Calculated properties

Hg2In3Li3S8 in P-4 was studied in SevenNet-0 (machine-learned potential), where its volume equals 24 Å³ per atom.
Within AM05, an aluminum-on-cobalt substitution in CoTa2 in I4/mcm (1 of 8 replaced) (remark: doubtful: it includes the strain energy of another functional's geometry) is found to have a substitution energy of 0.9 eV.
C2F3Sc4 in P-3m1 was studied in BEEF-vdW, where its density of states within about 0.2 eV of the Fermi level equals 0.324 states/eV per atom.
the PbFCl-type BaClF (100) surface (4.4 Å thin film) was studied in r2SCAN meta-GGA, where its surface energy equals 0.4 J/m².